First-principles data

r2SCAN+rVV10 gives Cs3Li2PuCl9 [P-3m1] an E_form of -2.28 eV atom⁻¹.
r2SCAN predicts that TmPd2Ge [Pnma] has an E_form of -0.95 eV atom⁻¹.